[SevenNet-l3i5 (machine-learned potential)] Mo₆Ta₅W in Immm: Hill shear modulus = 57.31 GPa, E_VRH = 159.1 GPa, Poisson's ratio (Voigt–Reuss–Hill average) = 0.388, longitudinal sound velocity vl (polycrystalline) = 4.775 km s⁻¹, polycrystalline shear wave velocity = 2.045 km s⁻¹, elastic Debye temperature θD = 268.6 K
[SG4] O₃SZn₄ in I-42m: Hill shear modulus = 34.98 GPa, E_VRH = 95.74 GPa, second-order elastic constant C11 = 150.6 GPa, second-order elastic constant C12 = 109.7 GPa, second-order elastic constant C13 = 108.9 GPa
[PET-OMat-S (machine-learned potential)] MnTa2Se4 in C2/m: Hill shear modulus = 38.30 GPa, E_VRH = 96.45 GPa, Poisson's ratio (Voigt–Reuss–Hill average) = 0.259, longitudinal sound velocity vl (polycrystalline) = 3.693 km s⁻¹, polycrystalline shear wave velocity = 2.106 km s⁻¹, elastic Debye temperature θD = 256.2 K
[SevenNet-0 (machine-learned potential)] Se₄SiZn₂ in I-42d: Hill shear modulus = 13.39 GPa, E_VRH = 35.36 GPa, second-order elastic constant C11 = 41.44 GPa, second-order elastic constant C12 = 26.54 GPa, second-order elastic constant C13 = 27.68 GPa, second-order elastic constant C33 = 50.34 GPa
[PET-OMat-S (machine-learned potential)] C₃MoSiTi in P3m1: Hill shear modulus = 60.40 GPa, E_VRH = 163.5 GPa, second-order elastic constant C11 = 280.5 GPa, second-order elastic constant C12 = 120.7 GPa, second-order elastic constant C13 = 139.5 GPa, second-order elastic constant C33 = 322.4 GPa
[MACE-MPA-0 (machine-learned potential)] Ni4Rh5Cu in P4/mmm: Hill shear modulus = 87.35 GPa, E_VRH = 228.9 GPa, second-order elastic constant C11 = 338.2 GPa, second-order elastic constant C12 = 125.4 GPa, second-order elastic constant C13 = 167.6 GPa, second-order elastic constant C33 = 228.7 GPa
[PBEsol] Al₂Mn₃Sn in Cmmm: Hill shear modulus = 77.63 GPa, E_VRH = 195.7 GPa, Poisson's ratio (Voigt–Reuss–Hill average) = 0.260, longitudinal sound velocity vl (polycrystalline) = 5.966 km s⁻¹, polycrystalline shear wave velocity = 3.397 km s⁻¹, elastic Debye temperature θD = 467.7 K
[rigid-ion Morse (force field)] LiZn2ScO4 in Ama2 (remark: doubtful: it relaxed to a cell whose proportions differ from the given one's by over 8%): Hill shear modulus = 27.01 GPa, E_VRH = 74.88 GPa, highest Γ-point phonon frequency of the simulation cell = 743.5 cm^-1, energy relative to the I-42m ordering = 16.98 meV atom⁻¹, Poisson's ratio (Voigt–Reuss–Hill average) = 0.386, longitudinal sound velocity vl (polycrystalline) = 5.881 km s⁻¹
[BEEF-vdW] InBPSb in P3m1: Hill shear modulus = 43.87 GPa, E_VRH = 108.0 GPa, second-order elastic constant C11 = 130.1 GPa, second-order elastic constant C12 = 36.02 GPa, second-order elastic constant C13 = 22.75 GPa
[GFN1-xTB (tight binding)] C₄Si₃Zr in Amm2: Hill shear modulus = 69.46 GPa, E_VRH = 183.8 GPa, Poisson's ratio (Voigt–Reuss–Hill average) = 0.323, longitudinal sound velocity vl (polycrystalline) = 8.451 km s⁻¹, polycrystalline shear wave velocity = 4.319 km s⁻¹
[PBEsol] AuH₆NaRb₂ in I4/mmm: Hill shear modulus = 10.35 GPa, E_VRH = 24.98 GPa, second-order elastic constant C11 = 32.49 GPa, second-order elastic constant C12 = 11.50 GPa, second-order elastic constant C13 = 6.76 GPa
[Stillinger-Weber (force field)] Hg3ZnSe2Te2 in R3m: Hill shear modulus = 17.26 GPa, E_VRH = 46.29 GPa, second-order elastic constant C11 = 73.88 GPa, second-order elastic constant C12 = 37.30 GPa, second-order elastic constant C13 = 34.62 GPa, second-order elastic constant C33 = 75.60 GPa